GFN1-xTB (tight binding) predicts that 2H-WSe<sub>2</sub> (biaxially strained by -3% in the (0001) plane) has a strain energy per atom of 22.74 meV atom⁻¹ and a mean in-plane stress (negative in compression) of -6.797 GPa.
MACE-MPA-0 (machine-learned potential) predicts that MoW<sub>2</sub>O<sub>9</sub> (space group Cmmm) (+1.5% shear, axes [100] and [010]) has a strain energy per atom of 2.391 meV atom⁻¹ and a shear stress σ<sub>s</sub> of 3.558 GPa.
MACE-MPA-0+D3(BJ) (machine-learned potential) predicts that TiSiO<sub>4</sub> (space group Cmmm) (under biaxial strain of +2% in the (001) plane, other dimensions fixed) has a strain energy per atom of 11.84 meV atom⁻¹ and a mean in-plane stress (negative in compression) of 9.808 GPa.
PET-OMat-S (machine-learned potential) predicts that Sn<sub>2</sub>Ni<sub>2</sub>CuAu<sub>3</sub> (space group Amm2) ([100] axis strained by -3.6%, remaining dimensions unchanged) has a strain energy per atom of 12.40 meV atom⁻¹ and a uniaxial normal stress (compression negative) of -6.667 GPa.
GGA-PBEsol predicts that AlGaN<sub>2</sub> (space group P4/mmm) (biaxially strained by +0.8% in the (001) plane) has a strain energy per atom of 1.369 meV atom⁻¹ and a mean in-plane stress (negative in compression) of 3.166 GPa.
GFN1-xTB (tight binding) predicts that SiC (space group P3m1) (biaxially strained by -1.5% in the (0001) plane) has a strain energy per atom of 8.015 meV atom⁻¹ and a mean in-plane stress (negative in compression) of -7.759 GPa.
PET-OMAD-S (machine-learned potential) predicts that Cu<sub>4</sub>KAs<sub>2</sub> (space group R-3m) (biaxially strained by -1.5% in the (0001) plane) has a strain energy per atom of 5.043 meV atom⁻¹ and a mean in-plane stress (negative in compression) of -3.111 GPa.
PET-OMat-S (machine-learned potential) gives Ga<sub>2</sub>PbO<sub>4</sub> (space group Cc) (biaxially strained by -1.5% in the (001) plane) a strain energy per atom of 2.885 meV atom⁻¹ and a mean in-plane stress (negative in compression) of -1.976 GPa.
PET-OMAD-S (machine-learned potential) predicts that Mo<sub>2</sub>Ti<sub>5</sub>C<sub>3</sub>N<sub>4</sub> (space group Imm2) (biaxially strained by -1.5% in the (100) plane) has a strain energy per atom of 7.714 meV atom⁻¹ and a mean in-plane stress (negative in compression) of -8.706 GPa.
LDA gives NiO (space group P42/mmc) (+1% uniaxial strain along [100]) a strain energy per atom of 0.687 meV atom⁻¹ and a uniaxial normal stress (compression negative) of 2.387 GPa.
PET-OMat-S (machine-learned potential) gives Ba2TiTaO6 (space group P4/mmm) (+1% biaxial strain in the (100) plane) a strain energy per atom of 2.525 meV atom⁻¹ and a mean in-plane stress (negative in compression) of 2.917 GPa.
GGA-PBEsol predicts that PbCdSSe (space group R3m) (+3% biaxial strain in the (11-20) plane) has a strain energy per atom of 11.71 meV atom⁻¹ and a mean in-plane stress (negative in compression) of 2.581 GPa.